1. perovskite CaTiO3 with 1 Ti replaced by Ce in a supercell of 8 formula units, stress-free, space group P1, pseudocubic axes a ≤ b ≤ c: r2SCAN+rVV10 (remark: not checked against measurements; includes local shifts around the defects) mean polar displacement Δ_Ti along a 0.013 Å, average b-axis polar displacement of titanium atoms 0.077 Å, mean Ti polar displacement ⟨uc⟩ 0.010 Å
2. TiO2 (anatase, 16 f.u.) with Ti partially replaced by 1 Dy and 1 Ta, lowest arrangement found, stress-free, space group P1, the ideal anatase cell's axes a ≤ b: DFT-PBEsol (remark: not checked against measurements; includes local shifts around the defects) mean polar displacement Δ_Ti along a 0.013 Å, average b-axis polar displacement of titanium atoms 0.008 Å, mean Ti polar displacement ⟨uc⟩ 0.003 Å
3. TiO2 in the rutile structure with In on 1 of the Ti sites and F on 1 of the O sites in 16 formula units, lowest arrangement found, stress-free, space group Cm, the ideal rutile cell's axes a ≤ b: DFT-PBEsol (remark: not checked against measurements; functionals disagree on how polar it is; undoped rutile TiO2 comes out much too soft; includes local shifts around the defects) mean polar displacement Δ_Ti along a 0.033 Å, average b-axis polar displacement of titanium atoms 0.033 Å, mean Ti polar displacement ⟨uc⟩ 0.031 Å
4. perovskite polymorph of PbTiO3, (110) film at +2% biaxial strain, space group P1, pseudocubic axes a ≤ b: DFT (LDA) (remark: not checked against measurements; one mode may be slightly unstable) mean polar displacement Δ_Ti along a 0.058 Å, average b-axis polar displacement of titanium atoms 0.194 Å, mean Ti polar displacement ⟨uc⟩ 0.179 Å
5. TiO2 in the rutile structure with W on 1 of the Ti sites and N on 2 of the O sites in 16 formula units, lowest arrangement found, stress-free, space group Fmm2, the ideal rutile cell's axes a ≤ b: DFT-PBEsol (remark: not checked against measurements; undoped rutile TiO2 comes out much too soft; includes local shifts around the defects) mean polar displacement Δ_Ti along a 0.000 Å, average b-axis polar displacement of titanium atoms 0.000 Å, mean Ti polar displacement ⟨uc⟩ 0.080 Å